Simulation summary

LAK predicts that ordered SnSe1.25S0.75 (Cm, no. 8) (-1% (010) biaxial strain) (remark: doubtful) has a hole mass (harmonic mean over directions) of 0.731 m_e.
MS2 gives ordered Hf0.625Ti0.375N (C2/m, no. 12) (+5.4% shear, axes [010] and [001]) a density of states within about 0.4 eV of the Fermi level of 0.351 states/eV per atom.
PBE+D3(BJ) predicts that V4S3Se2Te3 (P3m1, no. 156) has a volume of 20 Å³ per atom.
mBJ predicts that KLaGeO4 (P4/nmm, no. 129) has a mean electron mass of 0.47 electron masses.
DFT (PBEsol) gives wurtzite ZnS (P63mc) a lowest optical phonon at the zone centre (negative if imaginary) of 65.13 cm⁻¹, a mean electronic relative permittivity of 5.990, a long-wavelength refractive index (mean over directions) of 2.447 and a birefringence (extraordinary less ordinary index) of 0.025. When ZnS (phase not stated) is measured, the electronic permittivity is 5.17. When ZnS (wurtzite, P63mc) is measured, the size of the birefringence is 0.004 (single crystal, at 1400 nm). When ZnS (zincblende, F-43m) is measured, the refractive index is 2.4 (300 K).
DFT (r2SCAN) predicts that Au3Ag2Cu2Al2 (P3m1, no. 156) (remark: doubtful: it includes the strain energy of another functional's geometry) has an energy of formation of -0.1 eV per atom.
PET-OMat-S (machine-learned potential) predicts that SnSi9 (Imm2) has a shear modulus (Hill average) of 52.94 GPa, a Young's modulus (Hill average) of 129.8 GPa, a Poisson's ratio (Hill average) of 0.226, a Vickers hardness (empirical estimate) of 7.994 GPa, a longitudinal speed of sound in a polycrystal of 7.246 km/s and a transverse speed of sound in a polycrystal of 4.311 km/s.
rSCAN predicts that Ba2La2MnO6 (I4/mmm) (remark: doubtful) has a density of states within about 0.4 eV of the Fermi level of 0.131 states/eV per atom and a spin polarisation near the Fermi level of 23.52 %.
DFT (PBEsol) gives IrCoSi2 (P2_1, no. 4) ([001] axis strained uniaxially by -1.2%) an energy relative to the unstrained cell of 1.070 meV/atom and a uniaxial stress, positive in tension of -2.348 GPa.
DFT (PBE) gives RbNaTiF6 (F-43m, no. 216) a volume of 17 Å³ per atom.
revPBE gives V2Se5 (I4/mmm, no. 139) a density of states within about 0.2 eV of the Fermi level of 0.754 states/eV per atom.
DFT (PBEsol) predicts that Zr2Au (I4/mmm) has a lowest optical phonon at the zone centre (negative if imaginary) of 91.85 cm⁻¹.